r²SCAN-D4/SMD//B3LYP-D4 predicts that the aqueous cleavage of the Si-N bond of SiF3-NHSiH3 (a cluster model of silicon nitride) by F⁻ (3 further explicit waters, etchant at 1 mol/L, associative path) (remark: this method missed its lab check; in ωB97M-V/SMD it lies below a neighboring minimum, so is no barrier from that side; the vibrations don't confirm a saddle) has a G(TS1) − G(separated reactants) for Si–F formation at 25 °C of 15.6 kJ mol⁻¹.